[DFT (r2SCAN)] amorphous In-Ga-Zn oxide (In:Ga:Zn = 1:4:1), Ga atom (bonded to 4 O; 3.98 Å from the defect) at an O vacancy holding one H (charge +1; as H on metal; the missing O was bonded to 1 In and 2 Ga; nearest metals Ga at 1.8 Å, Ga at 1.9 Å, In at 2.4 Å, Ga at 3.2 Å and Ga at 3.5 Å) (remark: such values missed their lab check; a learned potential made the glass): quadrupole coupling C_Q of ⁷¹Ga = -20.3 MHz, field-gradient asymmetry η = 0.56
[DFT (r2SCAN)] amorphous In-Ga-Zn oxide (In:Ga:Zn = 1:2:1), Ga atom (bonded to 4 O; 3.88 Å from the defect) at an O vacancy holding one H (charge +1; as H on metal; the missing O was bonded to 1 In and 2 Ga; nearest metals Ga at 1.8 Å, Ga at 2.2 Å, In at 3.3 Å, In at 3.4 Å and Ga at 3.5 Å) (remark: such values missed their lab check; a learned potential made the glass): quadrupole coupling C_Q of ⁷¹Ga = -12.9 MHz, field-gradient asymmetry η = 0.39
[HSE06 on r2SCAN geometries] amorphous In-Ga oxide (In:Ga = 1:5), Ga atom (bonded to 4 O; to 5 O without the defect; 3.06 Å from the defect) at an O vacancy (charge +2; the missing O was bonded to 1 In and 2 Ga; nearest metals Ga at 2.1 Å, Ga at 2.3 Å, In at 2.4 Å, Ga at 3.1 Å and Ga at 3.2 Å) (remark: such values missed their lab check; a learned potential made the glass; includes a lasting rearrangement of the glass): quadrupole coupling C_Q of ⁷¹Ga = 16.5 MHz
[HSE06 on r2SCAN geometries] amorphous Ga-Zn oxide (Ga:Zn = 2:1), Ga atom (bonded to 4 O; to 5 O without the defect; 2.44 Å from the defect) at interstitial H (charge +1; as a hydroxyl; nearest metals Ga at 2.4 Å, Ga at 2.6 Å, Zn at 2.6 Å, Ga at 2.6 Å and Zn at 3.2 Å) (remark: such values missed their lab check; a learned potential made the glass): quadrupole coupling C_Q of ⁷¹Ga = -8.8 MHz
[LAK on r2SCAN geometries] amorphous oxide with a metal composition of In:Ga:Zn = 2:1:1, Ga atom (bonded to 4 O; to 5 O without the defect; 2.20 Å from the defect) at an O vacancy holding one H (charge +1; as H on metal; the missing O was bonded to 1 In and 2 Ga; nearest metals Ga at 1.7 Å, Ga at 2.2 Å, In at 2.3 Å, In at 3.0 Å and Zn at 3.4 Å) (remark: such values missed their lab check; a learned potential made the glass): quadrupole coupling C_Q of ⁷¹Ga = 27.6 MHz
[LAK on r2SCAN geometries] amorphous In-Ga oxide (In:Ga = 1:2), Ga atom (bonded to 6 O; to 5 O without the defect; 2.99 Å from the defect) at an O vacancy (charge 0; the missing O was bonded to 1 In and 2 Ga; nearest metals Ga at 1.6 Å, In at 1.7 Å, Ga at 1.9 Å, Ga at 3.0 Å and Ga at 3.4 Å) (remark: such values missed their lab check; a learned potential made the glass): quadrupole coupling C_Q of ⁷¹Ga = 19.9 MHz
[LAK on r2SCAN geometries] amorphous InGaZnO4 (cooled at 3 K/ps), Ga atom (bonded to 4 O at 1.81 to 1.88 Å) (the 2nd highest in coupling of 3 such), defect-free, quenched sample 6 (remark: such values missed their lab check; a learned potential made the glass): quadrupole coupling C_Q of ⁷¹Ga = -11.7 MHz
[LAK on r2SCAN geometries] amorphous Ga2O3, Ga atom (bonded to 4 O at 1.80 to 1.85 Å), quenched structure 5, no defects (remark: such values missed their lab check; a learned potential made the glass; the sign means little, as η is near 1): quadrupole coupling C_Q of ⁷¹Ga = 13.2 MHz